Within r2SCAN, the Ba₂ZnBi₂ (100) surface (space group Cmc2₁, #36) (7.3 Å slab) is found to have an ionization potential of 3.46 eV.

Within optB88-vdW, the SnHg₃S₄ (100) surface (space group I4̄2m, #121) (15.0 Å slab) is found to have an ionization potential of 4.63 eV.

The (110) surface of K2NiO2 (space group I4/mmm) (11.1 Å film) was studied in r2SCAN, where its ionization potential equals 4.26 eV.

Within PBEsol, the PdSnS (001) surface (space group P2₁3, #198) (12.2 Å slab) is found to have an ionization potential of 4.95 eV.

Within N12, the (100) surface of Mg2CdZn2Se5 (space group Imm2) (6.2 Å film) is found to have an ionization potential of 5.56 eV.

Within MS0, O substituting for S in a sheet of BiSF (8.33% O) (remark: doubtful) is found to have an ionization potential of 7.20 eV.

The (110) surface of SrHN (space group I4mm) (7.9 Å film) was studied in PBEsol (remark: doubtful: the cell's symmetry or starting geometry may have kept it from a lower structure), where its ionization potential equals 2.25 eV.

The (010) surface of Sr4BiBr5 (space group C2/m) (9.2 Å film) was studied in r2SCAN, where its ionization potential equals 3.80 eV.

Within r2SCAN, the SrZnOTe (100) surface (space group Cmc2₁, #36) (4.2 Å slab) is found to have an ionization potential of 5.28 eV.

Within PBEsol, the SrMn₂F₆ (010) surface (space group C2/m, #12) (6.1 Å slab) (remark: not the ground state) is found to have an ionization potential of 4.17 eV.

the NaMoO₃F (010) surface (space group P2₁/m, #11) (7.4 Å slab) was studied in r2SCAN, where its ionization potential equals 8.50 eV.

Within r2SCAN, the Mg₂Cd₃STe₄ (112̄0) surface (space group R3m, #160) (4.5 Å slab) is found to have an ionization potential of 5.92 eV.

the ZrPS (100) surface (space group P4/nmm, #129) (7.1 Å slab) was studied in r2SCAN+SOC, where its ionization potential equals 4.79 eV.

Within WC, the (010) surface of Cs2TlSb (space group Imm2) (9.4 Å film) is found to have an ionization potential of 1.86 eV.

the K₂TiBr₄I₂ (001) surface (space group C2/m, #12) (12.5 Å slab) was studied in r2SCAN, where its ionization potential equals 6.28 eV.

the CsSrSbBr₆ (112̄0) surface (space group P312, #149) (3.8 Å slab) was studied in HSE06 (remark: doubtful: the cells may differ in a second way, such as a distortion that only some of them made, so their differences needn't come from the stated change), where its ionization potential equals 6.83 eV.

the InGa₂AlO₆ (112̄0) surface (space group R3̄, #148) (5.2 Å slab) was studied in HSE06, where its ionization potential equals 8.13 eV.

The (010) surface of AgAlS2 (space group Pna21) (15.7 Å film) was studied in HISS, where its ionization potential equals 7.22 eV.

the SiSn (001) surface (space group Fmmm, #69) (H-capped slab of thickness 5.5 Å) was studied in rev-vdW-DF2, where its ionization potential equals 5.02 eV.

Within LDA, an isolated sheet of Zr₃S₅Te (space group P31m, #157) (layer count 3) is found to have an ionization potential of 6.09 eV.

Within PBEsol, the Ba₂Y₂O₅ (010) surface (space group C2/m, #12) (8.5 Å slab) is found to have an ionization potential of 3.52 eV.

The (100) surface of CsHO (space group Pnma) (4.4 Å film) was studied in r2SCAN, where its ionization potential equals 3.77 eV.

Within r2SCAN, the (100) surface of In2Ga2AlN5 (space group C2) (14.8 Å film) is found to have an ionization potential of 5.39 eV.

Within HISS, an isolated sheet of Bi₂SSe₂ (remark: doubtful) is found to have an ionization potential of 7.11 eV.